Calculated properties

With r2SCAN+rVV10, we obtain for monoclinic NaMgAsTe3 in P21/m, no. 11 a mean atoms-in-molecules (AIM) charge on Na of 0.84 e, a mean atoms-in-molecules (AIM) charge on Mg of 1.60 e, a mean atoms-in-molecules (AIM) charge on As of 0.25 e and a mean atoms-in-molecules (AIM) charge on Te of -0.90 e.